{"compound": "[TaO(C₂H₄NO₂)(OH)₃]- (solvent: water)", "system": "distorted octahedral, singlet, ligand bound by 1 amine N and 1 carboxyl O; ligand, in any protonation state: glycinate", "method": "B3LYP-D4/C-PCM with no outer waters", "highest harmonic vibrational frequency [cm⁻¹]": 3818}
{"compound": "[PdCl₂(OH)(H₂O)]- (solvent: water)", "system": "square planar, singlet", "method": "B3LYP-D4/C-PCM with no outer waters", "highest harmonic vibrational frequency [cm⁻¹]": 3794}
{"compound": "[Hf(C₂H₄NO₂)₂(OH)₂(H₂O)] (solvent: water)", "system": "pentagonal bipyramidal, singlet, ligand bound by 2 amine N and 2 carboxyl O; ligand, in any protonation state: glycinate", "method": "B3LYP-D4/C-PCM with no outer waters", "highest harmonic vibrational frequency [cm⁻¹]": 3884}
{"compound": "[ScCl(H₂O)₇]²⁺(aq)", "system": "square antiprismatic, singlet", "method": "B3LYP-D4/C-PCM with no outer waters", "highest harmonic vibrational frequency [cm⁻¹]": 3830}
{"compound": "[In(C₂H₃O₃)(H₂O)₄]²⁺(aq)", "system": "octahedral, singlet, ligand bound by 1 alcohol OH and 1 carboxyl O, protonated at coordinated alcohol O; ligand, in any protonation state: glycolate", "method": "B3LYP-D4/C-PCM with no outer waters", "highest harmonic vibrational frequency [cm⁻¹]": 3789}
{"compound": "Ti(H₃SiO₄)(OH)₅²⁻ (aq)", "system": "octahedral, singlet, ligand bound by 1 O, protonated at O ×3; ligand, in any protonation state: silicate", "method": "B3LYP-D4/C-PCM with no outer waters", "highest harmonic vibrational frequency [cm⁻¹]": 3823}
{"compound": "[Cr(C₂H₄O₇P₂)(H₂O)₄]- (solvent: water)", "system": "octahedral, quartet, ligand bound by 2 phosphoryl O, protonated at alcohol O; ligand, in any protonation state: 1-hydroxyethane-1,1-diphosphonate", "method": "B3LYP-D4/C-PCM with no outer waters", "highest harmonic vibrational frequency [cm⁻¹]": 3808}
{"compound": "[Hf(SO₃)(OH)₂(H₂O)₃] (solvent: water)", "system": "pentagonal bipyramidal, singlet, ligand bound by 2 O; ligand, in any protonation state: sulfite", "method": "B3LYP-D4/C-PCM with no outer waters", "highest harmonic vibrational frequency [cm⁻¹]": 3841}
{"compound": "[Co(NH₃)(H₂O)₅]3+ in water", "system": "octahedral, singlet", "method": "B3LYP-D4/C-PCM with no outer waters", "highest harmonic vibrational frequency [cm⁻¹]": 3772}
{"compound": "[Cu(C₂H₄NO₂)₂(H₂O)] (solvent: water)", "system": "square pyramidal, doublet, ligand bound by 2 amine N and 2 carboxyl O; ligand, in any protonation state: glycinate", "method": "B3LYP-D4/C-PCM with no outer waters", "highest harmonic vibrational frequency [cm⁻¹]": 3844}
{"compound": "aqueous [Al(CHO2)(H2O)5]²⁺", "system": "octahedral, singlet, ligand bound by 1 carboxyl O; ligand, in any protonation state: formate", "method": "B3LYP-D4/C-PCM with no outer waters", "highest harmonic vibrational frequency [cm⁻¹]": 3805}
{"compound": "[SiF₂(OH)₂] (solvent: water)", "system": "tetrahedral, singlet", "method": "B3LYP-D4/C-PCM with no outer waters", "highest harmonic vibrational frequency [cm⁻¹]": 3803}